Calculated properties

1. otherwise hydrogen-terminated Si(001) 2x1 surface, reaction SiH3* + H* → SiH2* + H2(g) (elimination from an adsorbed fragment; the group's H leaves with the other site's H, and its Si atom bonds to that site) at neighbouring atoms of two dimers in one row (Si-SiH3 and Si-H), 2.36 nm² simulation cell: ωB97M-V//r2SCAN+rVV10 with a CCSD(T) cluster correction (remark: not checked against measurements) activation barrier 3.55 eV, reverse barrier (from the adsorbed products) 2.24 eV
2. Si0.5Ge0.5(100)-(2×1), with one H on each dimer atom, reaction Ge-H* + SiH2Cl2 → Ge-SiH2Cl* + HCl, 1.22 nm² cell: optB88-vdW//r2SCAN+rVV10 (remark: r2SCAN+rVV10 missed its lab check on barriers; one random arrangement of the alloy) activation barrier (from the adsorbed state) 1.59 eV, transition-state energy (relative to the separated reactants) 1.20 eV